compound, functional, result
Σ9 (221)[1-10] symmetric tilt grain boundary in bcc Mo, r2SCAN, shortest Mo–Mo interatomic distance 2.41 Å
Σ7 (21-30) twin boundary in WC-type MoP, r2SCAN, shortest Mo–Mo interatomic distance 3.00 Å; shortest Mo–P interatomic distance 2.33 Å; shortest P–P interatomic distance 2.70 Å